[r2SCAN + dilute-defect thermodynamics] Al₂Ti intermetallic [Cmmm], 0.2 at.% excess Al, with the a axis shorter than b (remark: this method missed its lab check on diffusion in compounds; uses lower magnetic states in which it wasn't relaxed): E_a = E_f + E_m for diffusion along [001] mediated by Al antisite-vacancy pairs at 300 °C, effective value = 3.59 eV, E_a = E_f + E_m for diffusion along [001] mediated by Ti antisite-vacancy pairs at 300 °C, effective value = 5.76 eV